DFT results

Fe$_{2}$Pt$_{2}$Rh (space group #12); r²SCAN; field gradient Vzz (Fe): -2.11 ×10²¹ V/m²; field gradient's asymmetry (Fe): 0.56; field gradient Vzz (Rh): -4.09 ×10²¹ V/m²; field gradient's asymmetry (Rh): 0.91
AgSe$_{6}$Ti$_{3}$ (space group #148); r²SCAN; elastic constant (C15): 1.0 GPa
AgLiPa$_{2}$S$_{6}$ (space group #146); r²SCAN; distance to the next valence band: 0.02 eV
As$_{2}$PSeY$_{4}$ (space group #10); r²SCAN; interband ε2 (0.5 eV): 2.4; interband ε2 (0.75 eV): 0.53; interband ε2 (1 eV): 0.24; interband ε2 (1.25 eV): 0.17; interband ε2 (1.5 eV): 0.72; interband ε2 (2 eV): 4.8
CaGaZn$_{11}$ (space group #12); r²SCAN; electrons per atom (filled shells, Zn 3d): 10; band centre from the Fermi level (filled shells, Zn 3d): -7.83 eV; electrons per atom (filled shells, Ga 4s): 1.6; band centre from the Fermi level (filled shells, Ga 4s): -7.16 eV; electrons per atom (filled shells, Ga 4p): 3.6; band centre from the Fermi level (filled shells, Ga 4p): -3.96 eV
Br$_{11}$CsNb$_{4}$ (space group #51); r2SCAN+rVV10; energy above hull: 0.0 meV/atom; cohesive energy: 3.99 eV/atom; density: 5.30 g/cm³
AmCs$_{5}$O$_{6}$ (space group #12); r2SCAN shifted to the HSE06 gap; calculated onset above band gap: 0.09 eV; onset of direct absorption at 10 per μm: 2.91 eV; direct absorption at 589 nm: 2.2 per μm; efficiency of an ideal solar cell 0.5 μm thick by direct absorption: 8.2 %
NaNb$_{4}$O$_{17}$P$_{2}$Tl$_{3}$ (space group #40); r²SCAN; mean electron mass: 1.60 electron masses
Nb$_{12}$Sn$_{3}$V (space group #47); r²SCAN; energy of formation: -0.18 eV per atom
Ga4PtIrY2 (space group No. 38); r²SCAN; interband ε2 (3 eV): 14; interband ε2 (5 eV): 10
AgAlPdSc (space group #216); r²SCAN; reflectance (450 nm): 34 %; reflectance (550 nm): 41 %; reflectance (633 nm): 62 %; reflectance (650 nm): 65 %
Br$_{8}$K$_{5}$Rb$_{3}$ (space group #166); r2SCAN+rVV10; mean Bader basin volume (Rb): 29.0 Å³; mean Bader basin volume (K): 22.4 Å³; mean Bader basin volume (Br): 48.5 Å³
AgCl$_{2}$F$_{2}$ (space group #127); r2SCAN+rVV10 shifted to the HSE06 gap; refractive index at 589 nm (across c): 3.42; refractive index at 589 nm (along c): 1.60
τ-Al$_{2}$B$_{6}$Co$_{21}$; r²SCAN; elastic constant (C11): 312 GPa; elastic constant (C12): 190 GPa; elastic constant (C44): 123 GPa
Co3InSnS2 (space group R-3m); r²SCAN; bulk modulus: 114 GPa
NiSc$_{3}$Te$_{2}$Zr$_{3}$ (space group #189); r²SCAN; resistivity times mean free path along worst axis: 95.2 ×10⁻¹⁶ Ω m²